Calculated properties

r2SCAN+U gives Zn2CoF6 (space group C2/c) a C46 of 0.1 GPa.

r2SCAN gives Y3MgN (space group R-3c) a C11 of 144 GPa, a C12 of 37.6 GPa, a C13 of 34.7 GPa, a C33 of 150 GPa, a C44 of 49.2 GPa and a C14 of 8.1 GPa.